Simulation summary

Sr2MoWO8 (I-4, No. 82) / r2SCAN (remark: doubtful: it includes the strain energy of another functional's geometry) / mixing energy relative to SrMoO4 and SrWO4 in the I41/a structure: 0.110 meV per atom